First-principles data

## CeAl4 (I4/mmm)
PET-OMat-S (machine-learned potential) results
volume: 20.5 Å³ per atom

## SrCaHf2O6 (I-42m), -3.6% biaxial strain in the (001) plane
DFT-LDA results
electron effective mass: 1.19 electron masses

## Hg3SO6 (#152), +1.2% isotropic strain within the (0001) plane
r2SCAN+D3(BJ) results
hole mass (harmonic mean over directions): 1.691 m_e
energy relative to the unstrained cell: 2.121 meV/atom
mean in-plane stress, positive in tension: 2.066 GPa

## NiGaZn2 (P4/mmm)
DFT (PBE) results
lattice constant a: 2.740 Å
lattice constant c: 7.693 Å
density: 7.449 g/cm³
mean distance to the nearest neighbour: 2.581 Å
shortest distance from Ni to its first shell of neighbours: 2.529 Å
longest distance from Ni to its first shell of neighbours: 2.740 Å